Simulation summary

Crystal & System & Method & Remark & ¹¹⁵In hyperfine tensor average (Axx + Ayy + Azz)/3 [MHz] & ¹¹⁵In hyperfine coupling tensor principal component (smallest in magnitude) [MHz] & Principal ¹¹⁵In hyperfine coupling constant of intermediate magnitude [MHz] & Principal ¹¹⁵In hyperfine coupling constant of greatest magnitude [MHz] \\
\hline
amorphous InGaZnO4 (a-InGaZnO4) & In atom (neighbours O at 2.05, 2.09, 2.19 and 2.20 Å; nearest metal Zn at 3.05 Å; 4.39 Å from the defect) at an O vacancy (charge +1; the missing O was bonded to 2 In, 1 Ga and 1 Zn; nearest metals Zn at 2.2 Å, In at 2.2 Å, In at 2.4 Å, Ga at 2.8 Å and Zn at 3.2 Å) & r2SCAN & not checked against measurements; a learned potential made the glass; it may ionize in a larger cell; this method's Ga and In couplings were 30 to 70% too small in two measured radicals; the isotropic part lacks core polarization; this form is never the stable one in HSE06 & 153 & 150 & 151 & 159 \\